Computed values

Compound, Space group, System, Theory, Remark, Result
ZnBeSi2N4, I-4, "Li on Zn's site, in the growth that favours it most", r²SCAN with HSE06 band edges, further charges may be stable, formation energy at the VBM for charge state 0 2.38 eV; formation energy at the VBM for charge state -1 3.41 eV
BaSrTa2O7, No. 71, "neutral V_O center, O-rich environment, lattice site 4h, frac. coords 0 0.21 0.5", r²SCAN, -, formation energy 5.8 eV
Bi3InTe6, No. 160, "V_Te center, crystallographic site 3a located at 0, 0, 0.2", r²SCAN+rVV10 with HSE06 band edges, further charges may be stable, transition level ε(2+/0) measured from the VBM 0.48 eV; transition level ε(2+/0) measured down from the CBM 0.01 eV
ScOsGe, No. 189, "(11-21)-oriented surface, OsGe-terminated, with Sc beneath", r²SCAN, -, work function Φ 4.3 eV
Sr3Nb2O7, No. 139, -, r²SCAN, -, shortest Nb–O distance 2.01 angstrom; shortest Sr–O distance 2.42 angstrom
Cu2Al2TeSe3, C2, interstitial H, HSE, -, transition level ε(+/−) measured from the VBM 0.74 eV; transition level ε(+/−) measured down from the CBM 1.35 eV
SrLa2S2F4, No. 139, Zr_La center, r²SCAN with HSE06 band edges, further charges may be stable, "zero-phonon line for hole capture in charge state 0 2.15 eV; E_rel (h⁺ capture at q = 0) 0.53 eV; average phonon energy for hole capture in charge state 0 34 meV; S (Huang–Rhys, lower bound) for h⁺ capture at q = 0 15.5; classical activation energy for non-radiative capture of a hole by the defect with charge 0 1.24 eV; PL band maximum ħω_max for radiative capture of a VBM hole in charge state 0 1.62 eV"
SrNi2V2O8, I41cd, "(110) surface, ending in half a plane of O over O (out of NiV2O4), NiV2O3 (out of NiV2O4), half a plane of O, O, Sr2Ni2O2, O and 2 O", r²SCAN+U, -, offset of occupied surface levels above the VB edge 0.96 eV; mean tensile surface stress (τ_11 + τ_22)/2 0.1 N/m
BaCaMgAsP, No. 36, "V_Ba center, defect formation energy minimized over growth conditions", r²SCAN+rVV10 with HSE06 band edges, -, defect formation energy with E_F halfway between the VBM and CBM 1.94 eV
cubic Laves phase GdIr2, -, "(111)-oriented surface, Gd-terminated, with 3 Ir beneath", r²SCAN, -, work function Φ 2.1 eV
VS2, No. 194, layer: kind 1 of 2, HSE, -, calculated energy band gap of an isolated layer 0.58 eV
ZnAlAsSe, R3m, "interstitial H, in the growth that favours it most", r²SCAN with HSE06 band edges, -, formation energy at the VBM for charge state +1 0.68 eV; formation energy at the VBM for charge state -1 3.44 eV
Y2BiO5, No. 14, "(21-1)-oriented surface, terminated by a half layer of Y, with 2 O (out of YO2), Bi (out of YBi), 2 O (out of YO2), O, Bi, Y (out of YO2), 2 O, Y (out of YBi), Y (out of YO2), 2 O, O, a half layer of Y and O beneath", r²SCAN, -, mean tensile surface stress (τ_11 + τ_22)/2 0.9 N/m
fluorite-type AuGa2, -, "neutral V_Au center, Au-rich regime", r²SCAN, -, defect formation energy (no ionic relaxation) 2.04 eV
GaN, -, N_i-H_i pair, HSE, -, net magnetic moment of the defect with charge +2 0 μB; net magnetic moment of the defect with charge +1 1 μB; net magnetic moment of the defect with charge 0 0 μB
Cu2O, No. 224, "K interstitial migration, cuprite, 1+ charge state", HSE, -, 3D migration barrier 0.18 eV